Calculated properties

Formula & Case & Method & Remark & log10 of the reactive sticking probability at 300 °C, assuming no blocking by the layer \\
\hline
reaction SiH2I2* → SiH2I* + I* on Si-terminated IrSi(011) (axes b < a < c) precovered with 2.5 CH2CHCH2 per nm² & simulation cell of 1.57 nm² in the surface plane & harmonic transition-state theory on rev-vdW-DF2 & this method missed its lab check on clean surfaces' barriers; any barrier to entering the layer is left out; the saddle is mainly another motion than the bond's breaking & -6.7 \\